First-principles data

harmonic transition-state theory on rev-vdW-DF2 predicts that the reaction Al(CH3)3Cl* → Al(CH3)3* + Cl* on Al-terminated Al3Ta(110) precovered with 8.6 C per nm² (1.4 nm² cell) (remark: this method missed its lab check on clean surfaces' barriers; the surface itself rearranges; the layer rearranges into a lower form than its reference; the layer has a lower arrangement that the search missed; counts from the reactant's rearranged layer; may include a further rebuilding of the surface) has a log10(k_1/s⁻¹), forward step, T = 200 °C of 9.4, a log10(k_1/s⁻¹), forward step, T = 300 °C of 10.2 and a log10(k_1/s⁻¹), forward step, T = 400 °C of 10.8.